Simulation summary

Crystal  Symmetry  Method  Computed smallest direct gap [eV]  experiment
chalcopyrite CuGaS2  -  HSE06  2.176  band gap = 2.5 eV (chalcopyrite, 298 K, direct)
trigonal TiSiC2  P3m1, No. 156  HSE06  1.655  -
rhombohedral ordered AgCl0.5Br0.5  R-3m, No. 166  PBE0@PBE  2.839  -
cassiterite (SnO2)  -  LDA  0.596  band gap = 3.6 eV (n-type)